Calculated properties

Formula; Space group; Functional; Density [g/cm³]; Energy above competing phases [meV/atom]; States at Fermi level [per eV per atom]
hexagonal Sc3AlN2; P63/mmc; GGA-PBEsol; 3.69; 34; 0.37